Simulation summary

With HSE, we obtain for the (100) surface of NaAlSe2 [I4/mcm] (15.1 Å film) an electron affinity of 3.5 eV.
As measured, BaTiO3 (phase not stated) has an electron affinity of 3.82 eV (conduction band minimum relative to vacuum). Calculations on barium titanate (010) [#15] (thickness t = 10.8 Å) with LDA yield an electron affinity of 1.6 eV.
Calculations on the (100) surface of MgHgS2 [Pna21] (14.2 Å film) with GGA-PBEsol yield an electron affinity of 4.5 eV.
Calculations on ordered Na0.5Li0.5BeP (11-20) [#164] (thickness t = 7.3 Å) with r²SCAN yield an electron affinity of 2.9 eV.
With HSE, we obtain for KAsSeO6 (11-20) [#149] (thickness t = 9.7 Å) an electron affinity of 4.2 eV.
Calculations on CuScOS (11-20) [#166] (thickness t = 7.2 Å) with HSE yield an electron affinity of 3.4 eV.
Calculations on a (110) film of VCoAs (about 8 Å thick (on the ordered crystal's own axes)) with GGA-PBEsol yield an electron affinity of 4.6 eV.
With LDA, we obtain for a two-dimensional structure of PtHfSe2Te2 (remark: doubtful) an electron affinity of 4.9 eV.
With SG4, we obtain for BaTeS3 (001) [#62] (thickness t = 5.5 Å) an electron affinity of 2.7 eV.
Calculations on a two-dimensional structure of zirconium tungstate [#164] (2-layer slab) with rVV10 yield an electron affinity of 5.6 eV.
With GGA-PBEsol, we obtain for VSrO3 (010) [#11] (thickness t = 7.9 Å) an electron affinity of 2.5 eV.
Calculations on ordered PbS0.25Se0.75 (010) [#12] (thickness t = 10.7 Å) with SCAN yield an electron affinity of 4.2 eV.
Calculations on Be2SrN2 (100) [#140] (thickness t = 5.6 Å) with r²SCAN yield an electron affinity of 2.6 eV.
With MS1, we obtain for tetragonal cesium strontium chloride (100) (thickness t = 11.6 Å) an electron affinity of 1.6 eV.
With GGA-PBEsol, we obtain for TaSrF7 (010) [#11] (thickness t = 10.8 Å) an electron affinity of 3.9 eV.
With HISS, we obtain for the (100) surface of Ba2Fe2OSe2F2 [I4/mmm] (4.1 Å film) (remark: doubtful: this k-mesh is coarse for a metal) an electron affinity of 2.8 eV.
With HSE, we obtain for the (11-20) surface of K2Hg2AsSb [P3m1] (4.7 Å film) an electron affinity of 2.2 eV.
Calculations on a two-dimensional structure of PdLi2I6 [#162] (1 monolayer) with HISS+SOC yield an electron affinity of 5.2 eV.
Calculations on γ-tellurium dioxide (100) (thickness t = 8.6 Å) with HISS yield an electron affinity of 3.6 eV.
With HISS, we obtain for a thin (010)-oriented layer of strontium tungstate (thickness ≈ 12 Å, indices referred to the ordered cell, Se substituted for the outermost O) an electron affinity of 4.1 eV.
Calculations on ordered Cs0.5K0.5CdSb (11-20) [#164] (thickness t = 9.6 Å) with PBEsol+D3(BJ) yield an electron affinity of 2.9 eV.
Calculations on the (110) surface of Cs2NaScH6 [Fm-3m] (6.3 Å film) with LDA+SOC yield an electron affinity of 2.0 eV.
With HSE, we obtain for a (110) film of GaN (about 8 Å thick, with Al for the outermost Ga) (remark: doubtful) an electron affinity of 4.1 eV.
With HSE, we obtain for a neutral Br vacancy in a sheet of H3OBr (35-atom supercell) (remark: doubtful) an electron affinity of 2.9 eV.
Calculations on SnSrRb2Te4 (100) [#121] (thickness t = 13.0 Å) with LDA yield an electron affinity of 4.2 eV.
Calculations on the (001) surface of TlI3 [Pnma] (4.8 Å film) with GGA-PBEsol yield an electron affinity of 4.2 eV.
With HSE, we obtain for the (001) surface of LuPO4 [I41/a] (11.0 Å film) an electron affinity of 1.7 eV.
Calculations on a neutral O vacancy (next to 2 Pt and 1 Sn) in a sheet of PtSnO4 (36-atom supercell) with HSE (remark: doubtful) yield an electron affinity of 5.6 eV.
With BEEF-vdW, we obtain for ScSbTe (001) [#62] (thickness t = 14.5 Å) an electron affinity of 4.5 eV.
Calculations on SrHOBr (11-20) [#186] (thickness t = 6.2 Å) with WC yield an electron affinity of 1.1 eV.
Calculations on the (11-20) surface of CaHfO3 [R-3] (11.0 Å film) with HSE yield an electron affinity of 1.7 eV.
Calculations on a two-dimensional structure of ordered GaTe0.375Se0.625 [#8] (1 monolayer) with LDA (remark: doubtful) yield an electron affinity of 4.3 eV.